Calculated properties

Calculations on an In atom (bonded to 5 O; 3.26 Å from the defect) at an O vacancy holding one H (charge -1; as H on metal; the missing O was bonded to 1 In and 2 Zn; nearest metals Zn at 1.8 Å, Zn at 2.0 Å, In at 2.1 Å, In at 3.3 Å and Ga at 3.4 Å) in amorphous oxide with a metal composition of In:Ga:Zn = 3:1:2 with r2SCAN (remark: not checked against measurements; a learned potential made the glass; it may ionize in a larger cell; metals trap two of the electrons, and in HSE06 such forms are almost never as stable as charge +1; without the cell's charged background, about 0.2 eV higher per unit of positive charge; with the core hole its sign may differ) yield an In 1s binding energy shift in the initial-state approximation, relative to the In mean in the pristine film of 0.38 eV and an initial-state In 1s core-level binding energy shift relative to the same atom in the defect-free structure of -0.03 eV. Calculations on substitutional beryllium on the boron site complexed with substitutional beryllium on the boron site in h-BN (at the measured lattice, charge -1, spin 1/2, about C2 symmetry, nucleus: Be with 3 N at 1.55 to 1.58 Å, part of the defect, 1.58 Å from the atom with the most spin, mean of 2 alike) with PBEsol on HSE06 geometries yield a ⁹Be isotropic hyperfine interaction constant a of 3.12 MHz, an axial hyperfine constant (A∥ − a_iso)/2 of the ⁹Be nucleus of -1.79 MHz, a ⁹Be quadrupole coupling constant of 2.26 MHz and a net spin within the atom's Voronoi cell of 0.020 electrons. Calculations on an excess Au atom in non-crystalline InGaZnO4 (charge +1, mean over cells' lowest sites) with r2SCAN (remark: a learned potential made the glass) yield a net atomic charge of Au from Bader analysis of 0.41 e and a net spin moment of 0.0 Bohr magnetons. Calculations on palladium diffusion by exchange with a vacancy in TaSi2 [P6222, No. 180] (on Si's site, paired with a vacancy of Si) with r2SCAN (remark: this method missed its lab check) yield an activation energy of diffusion at a fixed vacancy concentration of 0.82 eV. With r2SCAN, we obtain for an O atom (bonded to 1 In, 1 Ga and 1 Zn; to 1 In, 1 Ga and 2 Zn without the defect; 3.16 Å from the defect) at interstitial H (charge -1; as H on metal; nearest metals Zn at 1.7 Å, Zn at 1.8 Å, Zn at 2.8 Å, Zn at 3.0 Å and In at 3.0 Å) in amorphous oxide with a metal composition of In:Ga:Zn = 1:1:2 (remark: such values missed their lab check; a learned potential made the glass; usually not the lowest form at this charge) an electric quadrupole coupling constant C_Q of the O-17 nucleus of 3.54 MHz and a quadrupolar asymmetry of 0.39. Calculations on a rutile TiO2 supercell of 8 formula units with 1 Ti replaced by Zn and another 1 Zn added interstitially (lowest arrangement found, stress-free, space group P1, the ideal rutile cell's axes a ≤ b) with PBEsol on r2SCAN+rVV10 geometries (remark: not checked against measurements; functionals give different forms of the rutile cell) yield an average a-axis dynamical effective charge of titanium of 5.68 e, a site-averaged b-axis Born effective charge of titanium of 5.83 e, a mean Born effective charge Z*cc of Ti of 6.79 e, an average a-axis dynamical effective charge of zinc of 2.33 e, a site-averaged b-axis Born effective charge of zinc of 2.36 e and a mean Born effective charge Z*cc of Zn of 2.65 e. With HSE06 on r2SCAN geometries, we obtain for an In atom (bonded to 5 O; 3.36 Å from the defect) at an O vacancy with one H 2.8 Å away (charge -1; as H on metal; the missing O was bonded to 3 In; the metals nearest to the vacant site are In at 1.5 Å, In at 1.9 Å, In at 2.3 Å, In at 2.8 Å and In at 3.4 Å) in amorphous In-Zn oxide (In:Zn = 5:1) (remark: such values missed their lab check, which had only other elements; a learned potential made the glass; metals trap two of the electrons, and in HSE06 such forms are almost never as stable as charge +1; the sign means little, as η is near 1) a quadrupole coupling constant C_Q of ¹¹⁵In of 107 MHz. Calculations on substitutional copper on the hafnium site in zircon-type HfSiO4 (charge 0, spin 3/2, about Cs symmetry, nucleus: Cu with 6 O at 1.98 to 2.18 Å, part of the defect and with the most spin) with DD-PBE0 on HSE06 geometries (remark: transition-metal guests' couplings missed their lab check; a lower, rearranged state exists; the ground state is unsure; the orbital term is left out, and may be large) yield a ⁶³Cu anisotropic hyperfine constant b (A∥ = a + 2b) of 19.0 MHz. With HSE06, we obtain for a titanium interstitial in c-Si (charge 0, spin 1, about C3v symmetry, nucleus: Si with 4 Si at 2.33 to 2.41 Å and 1 Ti at 2.47 Å, 2.47 Å from the atom with the most spin, mean of 3 alike) (remark: the ground state is unsure) a net spin within the atom's Voronoi cell of 0.038 electrons, an integrated s spin density inside the atomic PAW sphere of -0.003 electrons, a site-projected net spin of p character (PAW sphere) of -0.009 electrons and a d contribution to the site's PAW-sphere spin magnetisation of 0.013 electrons. With r2SCAN, we obtain for silver diffusion by exchange with a vacancy in V2AlC [P63/mmc, No. 194] (on Al's site, paired with a vacancy of Al) a magnetic moment of Ag in the lowest-energy state of 0 Bohr magnetons, a ΔV_rel (ground state) of 3.0 Å3, a shortest Ag–V interatomic distance in the most stable configuration of 2.76 Å and a shortest Ag–Al interatomic distance in the most stable configuration of 2.83 Å. With HSE06, we obtain for substitutional phosphorus on the yttrium site in rhombohedral YOF (remark: the host's gap may be too narrow) a trap level Et − Ev (0/-2) of 5.12 eV and a trap depth Ec − Et (0/-2) of 1.52 eV. Calculations on a rearranged form of amorphous Si3N4 with F and NH, after adsorbing 6.9 HF per nm² (1.16 nm² cell) with r2SCAN+rVV10 (remark: a rebuilt layer, which a real surface needn't reach; one patch of a glass that a learned potential made) yield a highest occupied state of the slab's upper half relative to the vacuum level of -6.49 eV and an E_LUMO − E_vac for the upper half of the slab of -1.53 eV. Calculations on the reaction HCHO* → HCO* + H* on Rh(111) precovered with 3.0 PF3 per nm² (1.01 nm² cell) with r2SCAN+rVV10//rev-vdW-DF2 (remark: the same calculation in rev-vdW-DF2 missed its lab check on clean surfaces' barriers; the slab's lower magnetic state isn't used) yield an activation barrier relative to the adsorbed reactant of 0.11 eV, an activation energy of the reverse reaction from the separately adsorbed products of 0.67 eV and a ΔΔE_TS (covered − clean, each vs. gas phase) of -0.02 eV. With r2SCAN+rVV10, we obtain for Ni 5-atom cluster supported on TiN(111) with a complete NH layer occupying the next layer of N sites (remark: an idealized termination; this method missed its lab check; reactions weren't searched for, so a lower one may exist) a relative energy of the surface-bond-cleaving geometry versus the lowest-lying intact geometry of -1.75 eV. With transition-state theory with Eckart tunneling on PW6B95-D3(BJ)//ωB97X-D3(BJ), we obtain for the gas-phase ligand-exchange reaction IrCl(CO)3 + Si2H6 → IrH(CO)3 + SiH3SiH2Cl (remark: not checked against measurements) a log₁₀[k∞(100 °C)/(cm³ molec⁻¹ s⁻¹)] of -20.8, a log₁₀[k∞(200 °C)/(cm³ molec⁻¹ s⁻¹)] of -19.6, a log₁₀[k∞(300 °C)/(cm³ molec⁻¹ s⁻¹)] of -18.8 and a log₁₀[k∞(400 °C)/(cm³ molec⁻¹ s⁻¹)] of -18.2. Calculations on a fluorine interstitial complexed with substitutional arsenic on the nitrogen site in wurtzite GaN (charge 0, spin 1/2, about Cs symmetry, nucleus: Ga with 3 N at 1.93 to 1.95 Å, 1 F at 2.15 Å and 1 As at 2.40 Å, 2.4 Å from the atom with the most spin) with HSE06 (remark: this charge is never the stable one; the isotropic part lacks core polarization) yield a principal value of A(⁶⁹Ga) closest to zero of 10.2 MHz, a gallium-69 hyperfine parameter along the principal axis of second-strongest coupling of 12.8 MHz and a principal value of A(⁶⁹Ga) with the greatest magnitude of 77.6 MHz. With r2SCAN on r2SCAN+rVV10 geometries, we obtain for a Ta atom (bonded to 4 N, and to O of the surface) of intact adsorbed Ta(NtBu)(NMe2)3 on hydroxyl-terminated α-Al2O3(0001) at a bridging OH coverage of 15.3 nm⁻² (coverage 0.73 per nm²) a net Bader charge of the tantalum atom in the ground state of 2.45 e, a Ta Bader charge (core-hole state, incl. hole charge) of 2.20 e and a number of electrons gained by the adsorbate on core-hole formation from Bader analysis, which overestimates the charge transfer of 0.15. With rev-vdW-DF2, we obtain for the reaction IrO(cod)* → IrO* + cod* on Ir(100) (cod: 1,5-cyclooctadiene) (remark: this method puts whole depositions too far uphill) a ΔE_rxn (species adsorbed separately) of -0.86 eV. Calculations on the dissociation of adsorbed PtCl2(CO)2 into adsorbed PtCl(CO)2 and adsorbed Cl on the Si-terminated (011) surface of PtSi (b < a < c setting) precovered with 17.7 Pt per nm² (1.58 nm² cell) with r2SCAN+rVV10//rev-vdW-DF2 (remark: the same calculation in rev-vdW-DF2 missed its lab check on clean surfaces' barriers; the surface itself rearranges) yield an Ea,app (from the gas-phase reactant) of -2.73 eV. Calculations on a beryllium-vacancy complex in diamond (C) (charge -3, spin 1/2, about Cs symmetry, nucleus: C with 3 C at 1.51 to 1.53 Å and 1 Be at 1.78 Å, 2.96 Å from the atom with the most spin, mean of 2 alike) with r2SCAN on HSE06 geometries (remark: in a test radical the isotropic part was over 25% off the all-electron value) yield a ¹³C Fermi contact term a of 44.7 MHz and a b(¹³C) (where A∥ = a + 2b) of 7.86 MHz. With PBEsol ΔSCF on r2SCAN+rVV10 geometries, we obtain for a C atom (bonded to H, 2 C and Pt, and to Co of the surface; one of 2 alike) of intact adsorbed Pt(MeCp)Me3 on bare (0001)-oriented cobalt surface (coverage 1.19 per nm²) (remark: its lab check passed, but had no case like this; at best metastable, as a reacted form is lower) a C 1s binding energy (referenced to the Fermi level, calibrated to one measured line) of 284.60 eV. Calculations on a C atom (bonded to 2 H and C) of intact adsorbed C2H4 on surface-fluorinated monoclinic HfO2(001) bearing 7.6 bridging fluorine atoms per square nanometer (coverage 0.95 per nm²) with r2SCAN ΔSCF on r2SCAN+rVV10 geometries (remark: not checked against measurements; one of several forms of this termination; the surface is metastable, as it has a lower form) yield a C 1s core-level shift with respect to C bound to 2 H and another C in gaseous C2H4 of -0.12 eV, an initial-state contribution to the C 1s core-level shift relative to C bonded to 2 H and C in gas-phase C2H4 of 1.34 eV and a core-hole screening contribution to the C 1s binding energy shift with respect to C bound to 2 H and another C in gaseous C2H4 of -1.46 eV. Calculations on Bi on Y's site in cubic Y2O3 [Ia-3] (on the Y site with 6 O neighbours at a mean 2.28 Å, net spin 1 μB at charge +1 and 0 μB at charge 0) with HSE06 (remark: one charge is never the lowest (negative U); the host also self-traps holes; such energies were too low in their lab check) yield a vertical optical emission energy, defect to valence band, charge 0 before capture of 0.67 eV and an E_opt (vertical), hole photoionization to the valence band from charge +1 of 2.73 eV. With r2SCAN, we obtain for substitutional vanadium on the silicon site in sinoite (Si2N2O) (charge +1) (remark: such values missed their lab check) an O 1s binding energy shift relative to defect-free bulk in the initial-state approximation (single atom 1.7 Å from the defect centre) of 1.36 eV, an initial-state N 1s core-level binding-energy shift relative to the perfect crystal (single atom 1.8 Å from the defect center, lower value of the 2 inequivalent sites at that distance) of 1.42 eV, a nitrogen 1s initial-state chemical shift in binding energy, referenced to the perfect lattice and averaged over the 2 atoms in the higher-valued of 2 distinct sets lying 1.8 Å from the centre of the defect of 1.60 eV, a mean initial-state N 1s binding energy shift of 2 atoms at 3.2 Å from the defect centre, relative to the pristine crystal of 0.78 eV, an O 1s binding energy shift relative to defect-free bulk in the initial-state approximation (single atom 3.3 Å from the defect centre) of 0.75 eV and a N 1s binding energy shift relative to defect-free bulk in the initial-state approximation (single atom 3.5 Å from the defect centre) of 0.76 eV.